Computed values

When a Zn atom (bonded to 4 O; 2.46 Å from the defect) at an O vacancy holding two H (charge +2; as one H on metal and a hydroxyl; the missing O was bonded to 2 In, 1 Ga and 1 Zn; nearest metals Ga at 2.0 Å, In at 2.2 Å, Zn at 2.5 Å, In at 2.5 Å and Zn at 3.2 Å) in a-InGaZnO4 is calculated with HSE06 on r²SCAN geometries (remark: such values missed their lab check; a learned potential made the glass), the C_Q(⁶⁷Zn) is -22.9 MHz.

We ran r²SCAN on a Zn atom (bonded to 4 O; 2.40 Å from the defect) at an O vacancy (charge 0; the missing O was bonded to 1 In and 3 Zn; nearest metals Zn at 1.7 Å, In at 1.9 Å, Zn at 2.1 Å, Zn at 2.4 Å and Zn at 3.2 Å) in amorphous In-Zn-O with In:Zn = 1:3 (remark: such values missed their lab check; a learned potential made the glass; it may ionize in a larger cell; the sign means little, as η is near 1) and found that its C_Q(⁶⁷Zn) is -25.9 MHz and its η (EFG) is 0.94.